DFT results

## BSG dielectric containing four boron atoms per 15 silicon atoms (represented by Si30B8O72), one NH3 molecule, at one cell's bottleneck, in a ring of 7 Si and 7 O atoms, centred 1.27 Å from the nearest atom of the undisturbed glass, closest contact H to O 1.86 Å
rev-vdW-DF2 on r2SCAN+rVV10 geometries results
remark: not checked against measurements; the glass is a bond-switching model; a lower path may be missing
permeation activation energy E_P (maximum along the most favorable pathway through the glass, measured from the free gas): 0.78 eV
E_a for diffusion (highest transition state on the easiest route through the glass vs. the most stable site): 1.80 eV